{"formula": "tetragonal Li1 O4 Sc1 Ti1", "sg": "P4122, #91", "xc": "r2SCAN", "stabilization energy due to electron self-trapping [eV]": 0.34, "energy of the self-trapped electron level below the conduction band edge [eV]": 1.27, "energy level below the CBM of an electron self-trapped on Ti [eV]": 1.27}
{"formula": "monoclinic Cl4 N3 Na5", "sg": "C2/m, #12", "xc": "r2SCAN", "stabilization energy due to electron self-trapping [eV]": 1.80, "energy of the self-trapped electron level below the conduction band edge [eV]": 4.31}
{"formula": "BeWO4", "sg": "F-43m", "xc": "r2SCAN", "stabilization energy due to electron self-trapping [eV]": 0.92, "energy of the self-trapped electron level below the conduction band edge [eV]": 2.36, "energy level below the CBM of an electron self-trapped on W [eV]": 2.36}
{"formula": "Ca2V2O7", "sg": "C2/m", "xc": "r2SCAN", "stabilization energy due to electron self-trapping [eV]": 0.57, "energy of the self-trapped electron level below the conduction band edge [eV]": 1.41}
{"formula": "trigonal Cs1 Li1 O4 W1", "sg": "P31c, #159", "xc": "r2SCAN", "stabilization energy due to electron self-trapping [eV]": 1.04, "energy of the self-trapped electron level below the conduction band edge [eV]": 2.60, "energy level below the CBM of an electron self-trapped on W [eV]": 2.60}
{"formula": "monoclinic Cs1 H1 O4 W1", "sg": "P21, #4", "xc": "r2SCAN", "stabilization energy due to electron self-trapping [eV]": 1.71, "energy of the self-trapped electron level below the conduction band edge [eV]": 3.82, "energy level below the CBM of an electron self-trapped on W [eV]": 3.82}